DFT results

## Ir3Ga5 (P-4n2)
r²SCAN results
calculated band gap: 0.00 eV

## Fe3Ni3Pt2 (Pmmm)
HSE06 results
calculated band gap: 0.00 eV

## rutile-type cobalt fluoride
GW (G0W0@r2SCAN) results
calculated band gap: 5.45 eV

## Nb2Fe3Ge (P6_3/mmc)
r²SCAN results
calculated band gap: 0.00 eV

## CsBiBrF3 (C2/m)
HSE06 results
calculated band gap: 4.87 eV

## LiTa3O8 (P2_1/c)
HSE06 results
calculated band gap: 5.25 eV

## PbPu(BO3)2 (R-3)
HSE06 results
calculated band gap: 2.60 eV

## InWO4Cl (C2/m)
HSE06 results
calculated band gap: 5.60 eV

## Sr4ScTi3O12 (Im-3m)
HSE06 results
calculated band gap: 0.00 eV

## CaLa5N6 (C2/m)
HSE06 results
calculated band gap: 0.00 eV

## Zr4Te5Se (C2/m)
r2SCAN+rVV10 results
calculated band gap: 0.00 eV

## Cs2Ni3InF12 (R-3m)
HSE06 results
calculated band gap: 0.00 eV

## Sc4RhCu2Ga (R-3m)
r²SCAN results
calculated band gap: 0.00 eV

## Ti2Ge (Pnma)
r²SCAN results
calculated band gap: 0.00 eV

## LiGdTe2 (R-3m)
r2SCAN+rVV10 results
calculated band gap: 1.24 eV

## AgPt2O6 (P-31m)
HSE06 results
calculated band gap: 0.00 eV